{"compound": "SiO2 with an underlying Si3N4 layer", "system": "O vacancy (charge -1; spin moment 1 μB; 0.4 Å into the amorphous SiO2 from the interface; nearest its centre are Si at 1.4 Å, Si at 1.5 Å and O at 2.2 Å) in a stack", "method": "PBEsol on HSE06 geometries", "remark": "atoms' shifts narrowly missed their lab check; one small model of the interface; the carrier is trapped on other atoms nearby", "defect-induced chemical shift of the silicon 2p binding energy (initial state, one atom, 3rd highest value among 3 environments at 3.7 Å from the defect centre) [eV]": -0.63, "initial-state Si 2p BE shift due to the defect for the atom with the 2nd highest of 3 distinct values 3.7 Å from its center [eV]": -0.53, "defect-induced Si 2p core-level binding energy shift (initial-state approximation, single atom at 3.7 Å from the defect centre, highest-valued of 3 groups there) [eV]": -0.44, "Si 2p ΔBE due to the defect (initial state, single atom, r = 3.8 Å from the defect centre) [eV]": -0.36, "O 1s ΔBE due to the defect (initial state, single atom, r = 3.8 Å from the defect centre) [eV]": -0.35}
{"compound": "SiO2/Si(001) stack", "system": "regular Si-Si bond with added F (charge +1; 0.2 Å into the amorphous SiO2 from the interface; nearest its centre are F at 0.1 Å, Si at 1.7 Å and Si at 1.7 Å) in a stack", "method": "PBEsol on HSE06 geometries", "remark": "atoms' shifts narrowly missed their lab check; one small model of the interface", "Si 2p ΔBE due to the defect (initial state, single atom, r = 3.0 Å from the defect centre) [eV]": 0.44, "Si 2p ΔBE due to the defect (initial state, single atom, r = 3.2 Å from the defect centre) [eV]": 0.49, "O 1s ΔBE due to the defect (initial state, single atom, r = 3.5 Å from the defect centre) [eV]": 0.54, "Si 2p ΔBE due to the defect (initial state, single atom, r = 3.5 Å from the defect centre) [eV]": 0.67, "Si 2p ΔBE due to the defect (initial state, single atom, r = 3.7 Å from the defect centre) [eV]": 0.50, "Si 2p ΔBE due to the defect (initial state, single atom, r = 3.9 Å from the defect centre) [eV]": 0.42}
{"compound": "Si4O5N2 on Si(001)", "system": "regular Si-Si bond with added F (charge 0; spin moment 1 μB; 0.9 Å into the Si from the interface; nearest its centre are F at 0.5 Å, Si at 1.9 Å and Si at 2.2 Å) in a stack", "method": "PBEsol on HSE06 geometries", "remark": "atoms' shifts narrowly missed their lab check; one small model of the interface; a bond of the stack has broken", "Si 2p ΔBE due to the defect (initial state, single atom, r = 4.0 Å from the defect centre) [eV]": -0.05, "O 1s ΔBE due to the defect (initial state, single atom, r = 4.4 Å from the defect centre) [eV]": 0.01, "initial-state ΔBE(Si 2p) due to the defect (avg. of 2 atoms, 5.0 Å from defect center) [eV]": -0.05, "N 1s ΔBE due to the defect (initial state, single atom, r = 5.0 Å from the defect centre) [eV]": 0.01, "Si 2p ΔBE due to the defect (initial state, single atom, r = 5.7 Å from the defect centre) [eV]": 0.27}
{"compound": "SiO2 on a 4H-SiC(11-20) substrate", "system": "Si vacancy (charge +1; spin moment 1 μB; 5.3 Å into the 4H-SiC from the interface; nearest its centre are C at 0.5 Å, C at 1.7 Å and C at 1.7 Å) in a stack", "method": "PBEsol on HSE06 geometries", "remark": "atoms' shifts narrowly missed their lab check; one small model of the interface; atoms move off their sites", "defect-induced Si 2p XPS binding energy shift in the initial-state approximation, averaged over the 4 atoms forming the lower-valued of 2 sets located 3.1 Å from the center of the defect [eV]": 0.27, "initial-state Si 2p core-level shift (CLS) in binding energy due to the defect for a single atom at 3.1 Å from its centre (higher in value of 2 inequivalent sites there) [eV]": 0.90, "initial-state ΔBE(Si 2p) due to the defect (avg. of 2 atoms, 3.2 Å from defect center) [eV]": 0.89, "C 1s ΔBE due to the defect (initial state, single atom, r = 3.6 Å from the defect centre) [eV]": 0.65}